Simulation summary

RbNaO (space group No. 129); AFQMC on cohesion (with the RPA's size correction); atomisation energy per atom calculated with AFQMC: 2.79 eV/atom; ratio of the correlation contribution to the total cohesive energy: 54 %
Cs2As3 (space group No. 69); AFQMC on cohesion (with the RPA's size correction); atomisation energy per atom calculated with AFQMC: 2.60 eV/atom; ratio of the correlation contribution to the total cohesive energy: 64 %
SiPN3 (space group P21); AFQMC on cohesion (with the RPA's size correction); atomisation energy per atom calculated with AFQMC: 5.35 eV/atom; ratio of the correlation contribution to the total cohesive energy: 44 %
akimotoite (magnesium metasilicate); AFQMC on cohesion (with the RPA's size correction); atomisation energy per atom calculated with AFQMC: 5.94 eV/atom; ratio of the correlation contribution to the total cohesive energy: 32 %
wurtzite GaN (space group P63mc); AFQMC on cohesion (with the RPA's size correction); atomisation energy per atom calculated with AFQMC: 4.61 eV/atom; ratio of the correlation contribution to the total cohesive energy: 46 %; vs measured: cohesive energy 4.53 eV per atom (wurtzite)
tetragonal BaC2 (space group I4/mmm); AFQMC on cohesion (with the RPA's size correction); atomisation energy per atom calculated with AFQMC: 5.78 eV/atom; ratio of the correlation contribution to the total cohesive energy: 29 %
SiB2O5 (space group C2); AFQMC on cohesion (with the RPA's size correction); atomisation energy per atom calculated with AFQMC: 6.53 eV/atom; ratio of the correlation contribution to the total cohesive energy: 27 %
MgB2C2 (space group No. 58); AFQMC on cohesion (with the RPA's size correction); atomisation energy per atom calculated with AFQMC: 5.92 eV/atom; ratio of the correlation contribution to the total cohesive energy: 26 %
lithium bifluoride (LiHF2) (space group No. 166); AFQMC on cohesion (with the RPA's size correction); atomisation energy per atom calculated with AFQMC: 3.91 eV/atom; ratio of the correlation contribution to the total cohesive energy: 29 %
PbCdF6 (space group No. 148); AFQMC on cohesion (with the RPA's size correction); atomisation energy per atom calculated with AFQMC: 3.42 eV/atom; ratio of the correlation contribution to the total cohesive energy: 38 %
CsCl-type thallium bromide; AFQMC on cohesion (with the RPA's size correction); atomisation energy per atom calculated with AFQMC: 2.84 eV/atom; ratio of the correlation contribution to the total cohesive energy: 44 %; vs measured: cohesive energy 2.389 eV per atom (CsCl type)
B4O3N2 (space group No. 44); AFQMC on cohesion (with the RPA's size correction); atomisation energy per atom calculated with AFQMC: 6.64 eV/atom; ratio of the correlation contribution to the total cohesive energy: 30 %